Compound & Symmetry & Case & Theory & Remark & Result \\
\hline
Mo$_{2}$Ru$_{3}$Co$_{3}$ & Amm2 & neutral $\mathrm{V_{Mo}}$ center (site 1 of 2), 32-atom host supercell & HSE06 & - & DOS within ~0.4 eV of E$_{F}$ 0.622 states/eV per atom \\
MgCu$_{2}$In & P6$_{3}$/mmc & $\mathrm{Ni_{Cu}}$ center, 1/12 substitution & optB88-vdW & - & DOS within ~0.4 eV of E$_{F}$ 0.311 states/eV per atom \\
Al$_{5}$P$_{2}$As$_{3}$ & C2 & $\mathrm{Se_{As}}$ center (site 1 of 2), x_Se = 8.33% & HSE06 & doubtful: differences from other cells or methods may come from unequal k-meshes, smearings or other settings & calculated maximum gap around the Fermi energy 2.052 eV \\
Ba$_{2}$Ag$_{3}$ZnAl$_{4}$ & P-4m2 & neutral $\mathrm{Ag_{Al}}$ center (site 1 of 3), 40-atom host supercell & rev-vdW-DF2 & - & DOS within ~0.4 eV of E$_{F}$ 0.600 states/eV per atom \\
Zr$_{3}$FeCu(100) surface & C2/m & 7.8 Å thick film & HSE06 & - & work function Φ 2.8 eV \\
Pd3Ag2Sn & Cmmm & (010) surface, 18.4 Å film & optB86b-vdW & - & work function Φ 4.7 eV \\
AgSnCl$_{3}$(0001) surface & R-3 & 12.0 Å thick film & LAK & - & ionization energy 6.9 eV \\
AuSnSb & P2$_{1}$3 & $\mathrm{Se_{Sb}}$ center, 1/8 substitution & r2SCAN+SOC & - & DOS within ~0.4 eV of E$_{F}$ 0.332 states/eV per atom \\
3R-tantalum(IV) selenide & - & - & LDA & - & DOS within ~0.4 eV of E$_{F}$ 0.666 states/eV per atom \\
SrZnB$_{2}$O$_{5}$ & C2 & neutral $\mathrm{V_{O}}$ center (site 3 of 3), 27-atom cell, μ$_{i}$ = μ$_{i}$(pure element) & MACE-MPA-0 (machine-learned potential) & - & E$_{f}$ 5.6 eV \\
orthorhombic tin(II) sulfide & Pnma & $\mathrm{Co_{Sn}}$ center, 1/16 substitution & r2SCAN+rVV10 & - & energy of substitution 1.2 eV \\
HfZr$_{2}$TiS$_{8}$ & Cm & neutral $\mathrm{V_{S}}$ center (site 6 of 8), 24-atom host supercell & r2SCAN & doubtful: the moment doesn't fit the electron count, so bands are partly filled on this k-mesh & net spin magnetization integrated over the cell 1.443 μ_B; maximum site-projected spin moment 0.259 μ_B \\
Ca$_{2}$Ir$_{4}$InGe$_{3}$ & C222 & $\mathrm{Cu_{Ge}}$ center (5-fold site), 1/9 substitution & PBEsol & - & DOS within ~0.4 eV of E$_{F}$ 0.426 states/eV per atom \\
KC$_{2}$N$_{5}$H$_{4}$O$_{6}$ & P1 & - & LDA & - & calculated direct gap E$_{g}$,dir 2.538 eV \\
CaIr$_{2}$SiGe(100) surface & I4mm & 4.1 Å thick film & v2-sregTM & - & DOS within ~0.2 eV of E$_{F}$ 0.646 states/eV per atom \\
Al$_{12}$Si & Im-3 & - & LDA & doubtful: it includes the strain energy of another functional's geometry & formation energy from the elements 0.1 eV per atom \\
SrAgZnSi$_{2}$ & I-4m2 & $\mathrm{In_{Zn}}$ center, 1/5 substitution & r2SCAN+rVV10 & - & DOS within ~0.4 eV of E$_{F}$ 0.204 states/eV per atom \\
Au$_{2}$Cu$_{2}$SnSb(100) surface & I4mm & 8.3 Å thick film & HISS & - & work function Φ 4.6 eV \\
CaHfSiO$_{5}$ & C2/c & $\mathrm{Bi_{Si}}$ center, 1/4 substitution & HSE06 & - & length of lattice vector a 6.989 angstrom; lattice parameter b 9.011 angstrom; unit-cell edge length c 7.571 angstrom; ⟨d⟩ from the doped site to its 4 NNs 2.067 angstrom; lattice volume change on a per-atom basis 5.795 % \\
SnGe5 & P-3m1 & neutral Ge vacancy (site 5 of 5), 36-atom cell, Ge-rich & PET-MAD-S 1.6 (machine-learned potential) & - & E$_{f}$ 2.7 eV \\
Ti$_{3}$Ni$_{5}$ & Amm2 & - & MACE-MPA-0 (machine-learned potential) & - & Hill-averaged shear modulus G$_{H}$ 51.08 GPa; Young's modulus E in the Hill approximation 138.1 GPa; maximum phonon frequency at Γ (simulation cell) 282.6 1/cm; mixing energy relative to Ti and Ni in the P63/mmc structure -374.7 meV per atom; Voigt-Reuss-Hill Poisson ratio ν$_{VRH}$ 0.352; isotropic aggregate V$_{P}$ 5.575 km/s \\
La$_{2}$Cu$_{2}$GeSn(11-20) surface & P-6m2 & 4.4 Å thick film & r2SCAN+SOC & doubtful: it includes the strain energy of another functional's geometry & surface energy per unit area 1.1 J m-2 \\
Y$_{6}$Zn$_{5}$Sn & Immm & - & PBEsol & - & DOS within ~0.4 eV of E$_{F}$ 0.770 states/eV per atom \\
Ta$_{2}$AlC MAX phase & P6$_{3}$/mmc & $\mathrm{Pb_{Al}}$ center, 1/8 substitution & PBEsol & - & DOS within ~0.4 eV of E$_{F}$ 0.339 states/eV per atom \\